Computed values

α-cristobalite SiO2(101) with a single-silanol density of 4.9 nm⁻², band of the bend of OH bonded to In and Si (one mode per cell) at the reacting site after the step In-O-H* + HfCl4 → In-O-HfCl3* + HCl (earlier: InMe3 binds at O-H and loses Me as CH4, then H2O replaces the grafted group's Me with OH, releasing CH4 (twice)), computational cell 1.6 nm² in area / PBEsol (remark: not checked against measurements; another conformer than in r2SCAN+rVV10; the product may have lower forms) / surface-normal component of the infrared intensity per cell: 47 km/mol
a-InGaZnO4 with 6.9 surface OH sites per nm², band of the antisymmetric deformation of CH3 bonded to Ga (4 modes per cell) at the reacting site before the step O-GaMe2* + H2O → O-GaMe(OH)* + CH4 (earlier: GaMe3 binds at O-H and loses Me as CH4), computational cell 1.2 nm² in area / PBEsol (remark: not checked against measurements; one small patch, and a learned potential made the glass; noisy force constants) / surface-normal component of the infrared intensity per cell: 3.3 km/mol